Simulation summary

According to HSE06, CrFeGe (P-3m1) has a calculated band gap of 0.00 eV.